Compound, System, Theory, Remark, ¹³C isotropic hyperfine parameter a_iso [MHz], "Dipolar part of the ¹³C hyperfine interaction, (A∥ − A_iso)/2 [MHz]"
4H-SiC, "Ru substitutional on Si, 4H polytype, charge +1, spin 1/2, on the hexagonal site of Si, about C1 symmetry, nucleus: C with 3 Si at 1.90 to 1.91 Å and 1 Ru at 1.95 Å, 1.95 Å from the atom with the most spin, mean of 3 alike", r²SCAN on HSE06 geometries, sensitive to the k-mesh; in a test radical the isotropic part was over 25% off the all-electron value, -5.68, 3.99